Simulation summary

Crystal	System	Method	Remark	NQCC C_Q for Ga-71 [MHz]
amorphous InGaZnO4	Ga atom (bonded to 5 O at 1.82 to 2.04 Å), defect-free, quenched sample 5	LAK on r2SCAN geometries	such values missed their lab check; a learned potential made the glass; the sign means little, as η is near 1	9.0